Calculated properties

optB88-vdW run on Ta2W2S7Te (P3m1), neutral Te-on-S antisite (site 3 of 7), 36-atom cell finished: average DOS within approximately ±0.4 eV of the Fermi level = 0.446 states/eV per atom
PBEsol run on Sc3Co8Sn (P3m1, no. 156) finished: average DOS within approximately ±0.4 eV of the Fermi level = 1.205 states/eV per atom, spin polarization near the Fermi level = -34.22 %, largest atomic spin magnetic moment = 0.987 μ_B
PET-OMat-S (machine-learned potential) run on Cu2Co2TiSnSe8 (C2/m, no. 12) finished: heat of formation = -0.4 eV per atom
PBEsol run on Ba2AgCu (R3m, no. 160), neutral Cu monovacancy (VCu), 28 atoms per supercell finished: average DOS within approximately ±0.4 eV of the Fermi level = 0.793 states/eV per atom
SevenNet-l3i5 (machine-learned potential) run on inverse Heusler Fe2CoGe, substitutional Sc impurity at the Co site (ScCo), site fraction 1/8 finished: energy of substitution = 0.0 eV
r2SCAN run on (110) FeCoAl2 surface (Fm-3m, no. 225), thickness t = 6.0 Å (remark: doubtful: it includes the strain energy of another functional's geometry) finished: specific surface energy = 2.2 J/m²
PBEsol run on (110) Ru2Al3 surface (I4/mmm, no. 139), thickness t = 6.5 Å finished: specific surface energy = 2.2 J/m²
r2SCAN+rVV10 run on Pt3In7 (Im-3m, no. 229), substitutional Mn impurity at the Pt site (MnPt), site fraction 1/12 finished: average DOS within approximately ±0.4 eV of the Fermi level = 0.267 states/eV per atom, spin polarization near the Fermi level = -15.42 %, largest atomic spin magnetic moment = 3.749 μ_B
TM run on AuNi5Se8 (F-43m) finished: average DOS within approximately ±0.4 eV of the Fermi level = 0.631 states/eV per atom
vdW-DF-cx run on 4H-CdBr2, atomically thin sheet, 1 layer thick finished: valence band maximum below the vacuum level = 7.3 eV
WC run on (100) CaNi2Ga2 surface (P4/nmm, no. 129), thickness t = 6.2 Å finished: electron work function = 3.6 eV
r2SCAN run on WMoRu4Ir2 (Amm2), neutral Ir vacancy, 32-atom cell, from the pure elements finished: E_f = 3.7 eV
HSE06 run on AgHg2BSe4 (I-4, no. 82) finished: theoretical minimum direct energy gap = 0.634 eV, harmonic average of the effective mass of holes over crystal directions = 0.163 m_e
SevenNet-0 (machine-learned potential) run on Sr2Nb2O7 (C2/m, no. 12) finished: incompressibility = 72 GPa
PBEsol run on In3GaAl3P7 (Cm, no. 8), neutral P monovacancy (VP) (site 7 of 7), 42-atom simulation cell, with respect to the elemental phases (remark: doubtful: it relaxed to a cell whose proportions differ from the given one's by over 8%) finished: E_f = 2.1 eV
PBEsol run on Sr2MnRh4Sb3 (P-4m2, no. 115) (remark: not the ground state) finished: average DOS within approximately ±0.4 eV of the Fermi level = 0.662 states/eV per atom, spin polarization near the Fermi level = -3.59 %, Voigt–Reuss–Hill shear modulus = 36.03 GPa, VRH Young's modulus = 97.25 GPa, C11 = 138.0 GPa, C12 = 76.76 GPa
r2SCAN+rVV10 run on (10-11) Tl2CrF6 surface (P-3m1, no. 164), thickness t = 10.4 Å (remark: doubtful: the cells may differ in a second way, such as a distortion that only some of them made, so their differences needn't come from the stated change) finished: theoretical band gap Eg = 0.4 eV
B1WC run on Cd4OSe2S (Pc, no. 7) (remark: doubtful: it includes the strain energy of another functional's geometry) finished: enthalpy of mixing ΔH_mix from the Pmn21 end members Cd4OS3 and Cd4OSe3 = -0.396 meV atom⁻¹
HSE03 run on TaNbNi2Si4 (P4mm) finished: average DOS within approximately ±0.4 eV of the Fermi level = 0.279 states/eV per atom, spin polarization near the Fermi level = -29.03 %, largest atomic spin magnetic moment = 0.532 μ_B
r2SCAN run on La2NiS (Cmcm) (remark: doubtful: it includes the strain energy of another functional's geometry) finished: heat of formation = -1.3 eV per atom
PBEsol run on Sr3LaAg2Zn2 (Cm, no. 8) finished: average DOS within approximately ±0.4 eV of the Fermi level = 0.861 states/eV per atom, enthalpy of mixing ΔH_mix from the Amm2 end members Sr2AgZn and La2AgZn = 23.49 meV atom⁻¹
PBEsol run on MgLaCuZn (F-43m, no. 216) finished: average DOS within approximately ±0.2 eV of the Fermi level = 0.485 states/eV per atom, ⟨vF⟩ = 4.404 10⁵ m/s, Voigt–Reuss–Hill shear modulus = 25.96 GPa, VRH Young's modulus = 68.54 GPa, C11 = 98.71 GPa, C12 = 45.87 GPa
r2SCAN run on GeSi6C (Amm2, no. 38), neutral Si monovacancy (VSi) (next to 1 C), 64 atoms per supercell finished: largest displacement magnitude among host-lattice atoms = 0.718 Å
PBEsol run on (100) Mg6AuGa surface (I4/mmm, no. 139), thickness t = 4.9 Å finished: specific surface energy = 0.7 J/m²